Simulation summary

As measured, undoped KCl (NaCl structure, Fm-3m) has a band gap of 8.5 eV (approximate value). According to B3LYP, a neutral Cl vacancy in rock-salt KCl in Fm-3m (32-atom cell) has a theoretical max. energy gap near E<sub>F</sub> of 4.759 eV, a theoretical energy gap between occupied and unoccupied states of 1.314 eV and a maximum spin magnetic moment on a single atom of 0.009 Bohr magnetons.
At the PBEsol level, the (100) surface of SnGe in C2/m (16.1 Å film) shows an E<sub>vac</sub> − E<sub>F</sub> of 4.34 eV.
According to MACE-MPA-0 (machine-learned potential), Cs<sub>2</sub>Y<sub>2</sub>Hg<sub>2</sub>Se<sub>3</sub>S<sub>3</sub> in Cm has a bulk elastic modulus of 24 GPa.
According to PET-MAD-S 1.6+D3(BJ) (machine-learned potential), Ga<sub>6</sub>Te<sub>4</sub>SeS in Cm has a Voigt–Reuss–Hill shear modulus of 13.31 GPa, a Hill-averaged Young's modulus of 32.83 GPa, a maximum zone-centre vibrational frequency of the computational cell of 331.0 cm-1, a ΔH<sub>mix</sub> relative to Ga<sub>3</sub>Te<sub>2</sub>Se (C2/m) and Ga<sub>3</sub>Te<sub>2</sub>S (C2/m) of 0.473 meV per atom and a polycrystalline Poisson's ratio ν (Hill average) of 0.234.